Calculated properties

Crystal & Space group & System & Theory & Remark & Result \\
\hline
hcp Au & No. 194 & +1% biaxial (11-20) strain at constant perpendicular cell length & SevenNet-l3i5 (machine-learned potential) & - & E(ε) − E(0) 3.023 meV/atom; mean biaxial stress (tension positive) 2.590 GPa \\
graphite (C) & P63/mmc & +3% biaxial strain in the (0001) plane & r2SCAN+rVV10 & doubtful & lowest zone-center optical phonon frequency (negative if imaginary) 38.91 cm^-1 \\
BaP2Cr2O8 & No. 1 & - & r²SCAN & - & largest on-site spin moment 3.730 μ_B \\
InGa2As3 & No. 44 & - & PBE0 & - & computed bandgap energy 1.83 eV \\
ordered Hf0.5Ti0.5O2 & No. 115 & - & PBEsol+U & doubtful & effective mass of electrons 1.09 m_e \\
ordered Sn0.5Ge0.5Si2N4 & No. 6 & ε_[100] = -1.2%, uniaxial & GGA-PBE & - & maximum distance from Sn to its first-shell neighbors 2.037 Å; average transverse strain 0.289 % \\
KLiNb2O6 & R3 & -3% biaxial strain in the (0001) plane & MACE-MPA-0 (machine-learned potential) & - & E(ε) − E(0) 18.55 meV/atom; mean biaxial stress (tension positive) -6.395 GPa \\
RuSi2 & Fm-3m & - & optB88-vdW & - & average DOS within approximately ±0.2 eV of the Fermi level 0.793 states/eV per atom; Fermi-surface average of vF 5.151 10⁵ m/s \\
WTi3O8 & No. 65 & - & GGA-PBEsol & doubtful & average DOS within approximately ±0.4 eV of the Fermi level 0.507 states/eV per atom \\
VSnS4 & No. 10 & +1.5% biaxial (100) strain at constant perpendicular cell length & PBE+D3(BJ) & not the ground state & average distance from each atom to its closest neighbor 2.421 Å; smallest first-neighbour distance of vanadium 2.380 Å; maximum distance from V to its first-shell neighbors 2.406 Å \\
ordered W0.5Mo0.5O3 & No. 38 & +2% (001) biaxial strain & GGA-PBE & - & volume per atom 14.8 Å3/atom \\
AlWCP & P3m1 & - & GGA-PBEsol & - & lowest zone-center optical phonon frequency (negative if imaginary) 116.7 cm^-1 \\